## NiAl (nickel monoaluminide) [Pm-3m, cubic], substitutional Fe on the Al site (Fe(Al)), rich limits set by the pure elements or spontaneous vacancies, ignoring other compounds
PBEsol on r2SCAN geometries results
remark: not checked against measurements
solution energy of Fe under Ni-rich conditions, relative to bulk Fe: 0.20 eV
solution energy of Fe under Al-rich conditions, relative to bulk Fe: 1.32 eV